{"formula": "an O vacancy with 2 N in place of 2 O beside it near the interface of Al2SiO5 on GaN(0001)", "case": "0.8 Å into the amorphous Al2SiO5 from interface 1, the Ga face, (0001), of GaN against Al2SiO5", "xc": "TASK", "remark": "one site in one model; shallow levels aren't counted; involves a charge at which two N have bonded as N2 or its anion; the defect moves or rebonds away from this site; includes a wider rearrangement of the stack; its depth differs with its charge", "preferred charge state in the p-type limit (Fermi level at the GaN VBM) [e]": 4, "thermodynamically stable charge state at E_F = E_CBM in GaN [e]": -2}
{"formula": "Si3H8* → SiH3SiH2* + SiH3* on Cl-precovered, Si-terminated NiSi2(111) (8.7 Cl/nm²)", "case": "1.15 nm² of surface per periodic cell", "xc": "harmonic transition-state theory on optB88-vdW//rev-vdW-DF2", "remark": "the same calculation in rev-vdW-DF2 missed its lab check on clean surfaces' barriers; the surface itself rearranges; the layer rearranges into a higher form than its reference, and a lower one may exist; an adsorbed state may be short-lived; no saddle, and the path may rise further", "log10 of the reverse rate constant in s⁻¹ at 300 °C, per site at unit coverages": 4.9}